Simulation summary

[LAK on r²SCAN geometries] amorphous Ga-Zn-O with Ga:Zn = 1:1, Zn atom (bonded to 4 O; 3.80 Å from the defect) at an O vacancy holding two H (charge 0; as two H on metals; the missing O was bonded to 1 Ga and 2 Zn; nearest metals Ga at 1.8 Å, Zn at 2.0 Å, Zn at 2.1 Å, Zn at 2.8 Å and Zn at 3.7 Å) (remark: such values missed their lab check; a learned potential made the glass): ⁶⁷Zn quadrupole coupling constant (C_Q) = -30.8 MHz
[DFT (r2SCAN)] CoSi (P213), He trapped at a vacancy of Si, He next to 7 Co and 6 Si: smallest ħω of the three localized He modes in a rigid host lattice = 66 meV, ħω_2 of He in the frozen host (ω1 ≤ ω2 ≤ ω3) = 66 meV, vibrational quantum hν of He in a rigid host (stiffest of three modes) = 76 meV
[r²SCAN on r²SCAN+rVV10 geometries] amorphous InGaZnO4 with 6.9 OH per nm², adsorbed product of the step O-Ti(OiPr)3* + H2O → O-Ti(OH)(OiPr)2* + iPrOH (earlier: Ti(OiPr)4 binds at O-H and loses OiPr as iPrOH), coverage 0.86 per nm² (remark: one small patch, and a learned potential made the glass; the surface is metastable, as it has a lower form; the product may have lower forms): adsorbate-induced VL shift vs. the surface before adsorption = -0.47 eV
[LAK on r²SCAN geometries] non-crystalline In–Ga–Zn oxide with [In]:[Ga]:[Zn] = 3:1:1, Ga atom (with a share of the trapped electrons; neighbours O at 1.86, 1.90 and 1.91 Å; nearest metal In at 2.70 Å; 1.71 Å from the defect) at an O vacancy with one H 2.9 Å away (charge -1; as H on metal; the missing O was bonded to 2 In, 1 Ga and 1 Zn; the metals nearest to the vacant site are In at 1.4 Å, Ga at 1.7 Å, In at 2.5 Å, Zn at 2.5 Å and In at 3.6 Å) (remark: such values missed their lab check; a learned potential made the glass; metals trap two of the electrons, and in HSE06 such forms are almost never as stable as charge +1): ⁷¹Ga NMR quadrupolar coupling parameter C_Q = 14.0 MHz, EFG asymmetry parameter η = 0.73
[DFT (r2SCAN)] a Si dangling bond (backed by two N and one O) with B in place of the Si near the interface of Si2N2O on Si(001), 3.4 Å into the amorphous Si2N2O from interface 2 (remark: one site in one model; not checked against measurements): passivation reaction energy (negative if exothermic) exchanging atoms with α-rhombohedral B and Si (Fermi level at mid-gap of Si) = -0.39 eV
[TASK on r²SCAN geometries] ZnTe:Cu (F-43m, [Cu] = 1.1×10²¹ cm⁻³, 6.25% of the Zn sublattice), regular array of uncharged dopant atoms, r2SCAN+rVV10-optimized cell of the undoped host, spin-orbit effects omitted (remark: not checked against measurements): εv − εF for the undoped host with a jellium background at matched hole concentration = 0.257 eV
[PBEsol on rescaled r²SCAN geometries] PdSi (Pnma), suspended 1.36 nm diameter [010]-oriented nanowire, Pd17Si17 per period, 34 atoms in total (remark: not checked against measurements): formation energy per atom relative to the parent bulk crystal at 0 K = 0.484 eV atom⁻¹, excess energy per unit nominal surface area at 0 K = 1.81 J/m^2
[DFT (r2SCAN)] non-crystalline In–Ga–Zn oxide with [In]:[Ga]:[Zn] = 1:2:1, Zn atom (bonded to 5 O at 1.93 to 2.48 Å), defect-free, melt-quenched sample 6 (remark: such values missed their lab check; a learned potential made the glass): ⁶⁷Zn quadrupole coupling constant (C_Q) = -14.2 MHz, EFG asymmetry parameter η = 0.53
[r²SCAN+rVV10//rev-vdW-DF2] HfCpCl3 adsorbed on Si-terminated HfSi(210) (axes b < c < a) (remark: the same calculation in rev-vdW-DF2 missed its lab check): binding energy to the surface (negative if bound) = -2.48 eV, formation energy relative to Hf(s), CH4(g), HCl(g) and H2(g) = -1.68 eV
[B3LYP-D4/C-PCM] aqueous cleavage of the Si-O bond of Si(OH)-O at a bridgehead of the cage Si(OSiH2O)3SiH (a cluster model of SiO2) by water (helped by H3PO4), explicit solvation by 3 further H2O, 1 mol dm⁻³ etchant, by an associative mechanism (remark: this method missed its lab check): Gibbs free energy at 25 °C of the upper point relative to the lower point (points taken from the ωB97M-V barrier) = 83.1 kJ mol⁻¹
[DFT-PBEsol] Co (P63/mmc), in tension along [2-1-10], other stresses relaxed: effective elastic modulus of the slowest sound wave at tensile strain ε = 7.5% = 19.1 GPa
[r²SCAN+rVV10] fluorinated monoclinic HfO2(001), with 7.6 bridging F per nm², after adsorbing 5.7 HF per nm², reaction HF(g) → HF(surface, split or whole), 1.05 nm² cell (remark: not checked against measurements; a rebuilt layer, which a real surface needn't reach; the starting surface has a lower form): mean reaction energy between zero coverage and this coverage = -1.60 eV, incremental reaction energy, averaged from 3.8 per nm² up to this coverage = -1.33 eV